Calculated properties

Compound & Symmetry & Case & Functional & ΔE relative to the P4mm ordered structure (0% unlike pairs) [meV/atom] \\
\hline
Fe6Co2MnNi & I4mm & I4mm order with 57% unlike pairs & MEAM (force field) & -4.003 \\